## O3 on CH3-precovered Ru(0001) (5.9 CH3/nm²), 1.02 nm² cell
RPBE//rev-vdW-DF2 results
remark: the same calculation in rev-vdW-DF2 missed its lab check on clean surfaces; includes a transfer of charge that depends on the cell, and is probably overstated; an adsorbed state may be short-lived; only a state on top of the layer, and a chemisorbed one may have been missed; it may split as it lands
adsorbate binding energy (negative = attractive): -0.48 eV

## tetragonal rutile tin(IV) oxide, Nb-Zn pair (Nb_{Sn}–Zn_{Sn}), charge +1, spin 1, about C1 symmetry, nucleus: Sn with 6 O at 2.03 to 2.08 Å, 4.7 Å from the atom with the most spin
HSE results
remark: the isotropic part lacks core polarization
smallest-magnitude ¹¹⁹Sn A-tensor principal component: 10.9 MHz
principal ¹¹⁹Sn hyperfine coupling constant of intermediate magnitude: 11.2 MHz
tin-119 hyperfine tensor eigenvalue with the largest absolute value: 11.7 MHz

## Si(100)-(2×1), with one H on each dimer atom, then modified (added HCl: 5.1 per nm²), recoil ejection of Cl from the surface, kick along the outward normal to the Cl atom, which has 1 Cl-Si bond to the surface and is outermost, 1.18 nm² cell at 0 K, one trajectory after a recoil of 4.585 eV, the departing fragment being the kicked atoms with any ligands that hung on them, less any that have broken away
r2SCAN molecular dynamics results
sphere-projected magnetic moment of the leaving fragment at 297.62 fs: 0.11 μ_B
sphere-projected magnetic moment of the leaving fragment at 471.42 fs: 0.10 μ_B

## monoclinic hafnium(IV) oxide, N-Sc pair (N_{O}–Sc_{Hf}), charge +1, spin 1/2, on the O site with 3 Hf at a mean 2.08 Å, about C1 symmetry, nucleus: Hf with 7 O at 2.03 to 2.25 Å, 3.09 Å from the atom with the most spin
HSE results
remark: the isotropic part lacks core polarization
¹⁷⁷Hf Fermi contact hyperfine interaction: 25.8 MHz
dipolar ¹⁷⁷Hf hyperfine coupling constant T (A∥ = a_iso + 2T): 2.48 MHz

## an O vacancy near the interface of amorphous SiO2 on monolayer MoS2, 8.0 Å into the amorphous SiO2 from interface 1, total charge 0, reaction: Si-Si + H2O → Si-OH + H-Si
RPBE results
remark: one path at one site in one model; may include a change elsewhere in the stack; not checked against measurements
IS energy referenced to the separated reactants, neutral site and gas-phase H2O: 0.82 eV
transition-state energy relative to the isolated neutral site and gas-phase H2O: 1.30 eV
final-state energy, E_FS, with the bare neutral site and H2O in the gas phase as the energy zero: -1.52 eV

## antipolar orthorhombic (Pbca) HfO2 with Sn on 6.25% of the cation sites, clamped to the polar phase's (001) plane at -2% biaxial strain, in its own lowest orientation, one quasi-random Hf30Sn2O64 cell
r2SCAN+rVV10 results
remark: not checked against measurements
smallest of the three pseudocubic lattice parameters: 4.915 Å
intermediate pseudocubic lattice constant: 5.130 Å
longest pseudocubic lattice constant: 5.222 Å

## free-standing Hf0.5Zr0.5O2 slab (parent phase: monoclinic P21/c, orientation: (111), cation layers: 6), Hf and Zr in alternate planes, bare, doped with 1 Ge for Hf per 49 Å² cell, dopants in the middle layers
r2SCAN+rVV10 results
remark: not checked against measurements; the k-mesh can miss a band edge
ionization energy of the surface with the higher vacuum level: 7.17 eV
ionization energy of the surface with the lower vacuum level: 6.95 eV
electron affinity of the surface with the higher vacuum level: 3.21 eV
electron affinity (EA) on the lower-vacuum-level side: 2.99 eV
theoretical bandgap energy (counting any surface states): 3.96 eV

## Al(EtCp)(CH3)2 adsorbed on Al-terminated NiAl(100)
rev-vdW-DF2 results
remark: this method missed its lab check on binding energies; an adsorbate's ring lies on the surface, and has nearly left its metal
harmonic ΔG_ads at 200 °C, 10 Pa: -1.31 eV
harmonic ΔG_ads at 300 °C, 10 Pa: -0.97 eV
harmonic ΔG_ads at 400 °C, 10 Pa: -0.63 eV

## CH3C(O)2CHC(CH2)O + O → CH3C(O)2CHC(CH)O + OH reaction with all species adsorbed on Ir(100)
rev-vdW-DF2 results
remark: not checked against measurements
reaction energy with each species adsorbed separately: -0.04 eV

## 4H-carborundum, Ti-O pair (Ti_{Si}–O_{i}), 4H polytype, charge -1, spin 1/2, on the quasi-cubic site of Si, about Cs symmetry, nucleus: Ti with 1 O at 1.95 Å and 4 C at 2.03 to 2.08 Å, part of the defect and with the most spin
HSE results
remark: transition-metal guests' couplings missed their lab check; this charge is never the stable one; sensitive to the k-mesh; much of the isotropic part may be the PAW potential's error; rough, as it's sensitive to the k-mesh; the orbital term is left out, and may be large
⁴⁷Ti isotropic hyperfine coupling constant: 6.12 MHz

## In_Cd-doped wurtzite CdSe (P63mc, 2.78% of Cd sites, 4.9×10²⁰ cm⁻³), periodic array of neutral dopants, at the undoped r2SCAN+rVV10 lattice, no spin-orbit coupling
r²SCAN results
remark: the same calculation in HSE06 missed its lab check
theoretical band gap change of the undoped host at the same electron concentration in a jellium background: -0.014 eV
increase in the optical gap ΔE_g,opt (undoped host, equal electron density in jellium): 1.230 eV
electron optical effective mass (undoped host, same electron concentration, jellium background): 0.332 mₑ
unscreened plasma energy ħω_p of the undoped host at the same electron density in jellium: 1.42 eV

## B at an Ti site in a-TiB2, mean over sites
r²SCAN results
remark: not checked against measurements; a learned potential made the glass
substitutional formation energy referenced to bulk B and bulk Ti: 3.68 eV